{"formula": "HfZr3N4", "sg": "P-6m2", "case": "(11-20) surface, 6.3 Å film", "xc": "DFT-PBEsol", "work function [eV]": 3.82}
{"formula": "TiVSiGe", "sg": "No. 25", "xc": "DFT-PBE", "density of states within about 0.4 eV of the Fermi level [states/eV per atom]": 0.690}